HSE06+D3(BJ) gives a 2D form of Ta2W2MoS10 in Cm (1-layer) a calculated smallest direct gap of 0.693 eV.

HSEsol+SOC gives Pb5STe4(010) surface in C2/m (4.5 Å thick layer) a calculated smallest direct gap of 1.370 eV.

HISS gives LiH2N in C2/c a calculated smallest direct gap of 4.861 eV and a harmonic average of the effective mass of holes over crystal directions of 1.283 m_0.

hybrid DFT (HSE06) predicts that CuHgSI in Pna21 has a calculated smallest direct gap of 1.759 eV.